Simulation summary

orthorhombic Y3Zn9Al2(123) [Immm], terminated by 2 Zn, with Zn beneath
functional: r²SCAN
tensile surface stress averaged over directions: 0.8 N/m

BaCaSi [Pnma], (001) surface, ending in Ba over Si
functional: r²SCAN
tensile surface stress averaged over directions: 0.7 N/m

monoclinic YFeSi2(10-1) [P21/m], Y-terminated, with Fe beneath
functional: r²SCAN
tensile surface stress averaged over directions: -0.5 N/m

orthorhombic EuPdIn2(021) [Cmcm], Eu-terminated, with In beneath
functional: r²SCAN
tensile surface stress averaged over directions: 1.0 N/m

tetragonal ordered Mg0.25Hg0.25Zn0.5S(001) [I-42m], terminated by half a layer of Zn, with 2 S beneath
functional: r²SCAN
tensile surface stress averaged over directions: -0.4 N/m

YAgTe2 [P-421m], (101) surface, ending in Te over AgTe
functional: r2SCAN+rVV10
tensile surface stress averaged over directions: 0.4 N/m

monoclinic Sc5AsTe5(001) [C2/m], terminated by half a layer of Te, with Te and Sc beneath
functional: r2SCAN+rVV10
tensile surface stress averaged over directions: 0.7 N/m

cubic Mg2C(111) [Fm-3m], Mg-terminated, with C beneath
functional: r²SCAN
tensile surface stress averaged over directions: 2.9 N/m